When the etch step (*O)3SnF + HF(g) + H2O(g) → (*O)2SnF2···*OH + H2O(g) (HF adding across the Sn-O back bond, with H2O as the proton's relay; Sn in place of the reacting Si atom) on hydroxylated α-cristobalite SiO$_2$(101) (4.9 OH/nm², single silanols) (1.63 nm² cell) is calculated with r2SCAN+rVV10 (remark: not checked against measurements), the simultaneous adsorption energy of both reactant molecules (below zero when bound) is -1.84 eV, the relative energy of the separated products (separated reactants = 0) is -0.90 eV, the ΔE$_{rxn}$ (separated reactants → separated products, best site found) is -0.99 eV, the reaction energy from separated reactants to adsorbed products is -1.78 eV and the desorption energy of the gas-phase product is 0.88 eV.